{"compound": "scandium fluoride", "space_group": "P6₃/mmc", "method": "GGA-PBEsol", "E_f [eV per atom]": -3.72, "observed": "ScF3 (Pm-3m): formation enthalpy = -1629.2 kJ/mol (298 K)"}
{"compound": "Ti₂PtSiGe", "space_group": "Immm", "method": "HSE", "calculated Eg [eV]": 0.00}
{"compound": "LaSi₄C₄", "space_group": "P6̄m2", "method": "r²SCAN", "near-Fermi-level density of states (DOS, window half-width ≈ 0.2 eV) [states/eV per atom]": 0.331}
{"compound": "titanium monoselenide", "space_group": "Pnma", "system": "uniaxial strain ε = +1.6% along [001]", "method": "r²SCAN", "near-Fermi-level density of states (DOS, window half-width ≈ 0.2 eV) [states/eV per atom]": 0.531, "total energy per atom referenced to zero strain [meV per atom]": 1.648, "uniaxial tensile stress (negative in compression) [GPa]": 1.958}